DFT results

Q: What does PET-OMat-S (machine-learned potential) give for Ti3Cu2Ga(110) surface [P4/mmm] (slab thickness = 3.9 Å)?
A: The surface energy γ is 1.58 J m-2.

Task: estimate the DFT-r2SCAN result for Cd2SnSiAs4(100) surface [I-4] (slab thickness = 9.0 Å).
Answer: surface energy γ 0.74 J m-2

Q: What does DFT-r2SCAN give for H substituting for O (next to 2 Cu) in Sr2CuO3 [Immm] (16.7% H)?
A: The lattice parameter a is 3.520 angstrom, the b-axis length is 3.850 angstrom, the cell length c is 12.72 angstrom, the average of the 2 shortest interatomic distances from the doping site is 1.830 angstrom and the volumetric strain based on volume per atom is -0.712 %.

Task: estimate the r2SCAN+rVV10 result for Bi substituting for Zn (site 1 of 2) in beta-ZnP2 [P21/c] (1 in 16).
Answer: ΔE_sub 3.77 eV

Q: What does SevenNet-0+D3(BJ) (machine-learned potential) give for Na5HCl3F [Cm]?
A: The polycrystalline shear wave velocity is 2.673 km/s and the Debye characteristic temperature from elastic data is 333.6 K.

Task: estimate the DFT-HSE06 result for BaPtGa3 [C2/c].
Answer: electronic DOS in a window of about ±0.4 eV centered on the Fermi energy 0.342 states/eV per atom

Q: What does HSEsol give for Pd2Au2AgCu2(001) surface [C2/m] (slab thickness = 17.7 Å)?
A: The calculated energy gap is 0.00 eV.

Task: estimate the vdW-DF2 result for Mg2Cd2ZnS5(100) surface [Imm2] (slab thickness = 8.0 Å).
Answer: calculated smallest valence-to-conduction band gap at the same k-point 2.075 eV

Q: What does DFT-r2SCAN give for an Ag atom occupying a Ga lattice site in Cr2GaC MAX phase [P6_3/mmc] (1 of 8 replaced)?
A: The electronic DOS in a window of about ±0.4 eV centered on the Fermi energy is 0.781 states/eV per atom.

Task: estimate the DFT-r2SCAN result for a neutral Zn interstitial in MgHgZnS3 [P3m1] (48-atom cell).
Answer: largest displacement of a host atom 2.253 angstrom

Task: estimate the DFT (LDA) result for neutral interstitial Mg in MgCd2SnO4 [Amm2] (supercell size: 32 atoms) (remark: doubtful).
Answer: total magnetic moment per cell 0.214 μB and largest local magnetic moment (spin contribution) 0.086 μB

In the lab, undoped Zn2TiO4 (cubic inverse spinel, Fd-3m) shows an optical gap of 3.56 eV (direct Tauc plot, phase assigned within multiphase powder, diffuse reflectance Tauc plot).
Task: estimate the DD-PBE0 result for a neutral Ti-on-Zn antisite in Zn2TiO4 [Fd-3m] (28-atom cell).
Answer: calculated largest gap near EF 2.954 eV, calculated gap between the highest occupied and lowest unoccupied levels 0.000 eV, total magnetic moment per cell 2 μB and largest local magnetic moment (spin contribution) 0.982 μB

Q: What does optPBE-vdW give for a (100) thin film of Pt4Ni5 (film thickness ~8 Å, {110}-oriented with respect to the parent cubic axes, Fe in place of the outermost Ni)?
A: The electronic DOS in a window of about ±0.2 eV centered on the Fermi energy is 1.138 states/eV per atom, the spin polarization around the Fermi energy is -40.11 % and the largest local magnetic moment (spin contribution) is 3.010 μB.

Task: estimate the rev-vdW-DF2 result for Pt5Cu3 [P1].
Answer: electronic DOS in a window of about ±0.4 eV centered on the Fermi energy 0.878 states/eV per atom

Task: estimate the DFT-r2SCAN result for a P atom occupying a S lattice site (next to 3 Hg and 1 Mg) in MgHg2S3 [Cmc2_1] (1 of 18 replaced).
Answer: lattice parameter a 12.33 angstrom, b-axis length 7.124 angstrom, cell length c 6.788 angstrom, average of the 4 shortest interatomic distances from the doping site 2.464 angstrom and volumetric strain based on volume per atom 0.052 %

Q: What does DFT-PBEsol give for Sc4FeZn3 [P4/mmm]?
A: The elastic stiffness coefficient c33 is 114.2 GPa, the elastic stiffness coefficient c44 is 61.14 GPa, the ν_VRH is 0.296, the vL (polycrystal) is 5.357 km/s, the polycrystalline shear wave velocity is 2.884 km/s and the Debye characteristic temperature from elastic data is 372.2 K.